Within DFT-r2SCAN, RaBePO<sub>4</sub>F (space group #9) is found to have an energy of formation of -3.16 eV/atom.

Within DFT-r2SCAN, ZnMgBa (space group #12) is found to have an energy of formation of -0.13 eV/atom.

ReMgLaO<sub>6</sub> (space group #149) was studied in DFT-r2SCAN, where its energy of formation equals -2.63 eV/atom.

Within DFT-r2SCAN, Ga<sub>8</sub>Ni<sub>4</sub>Y (space group #139) is found to have an energy of formation of -0.44 eV/atom.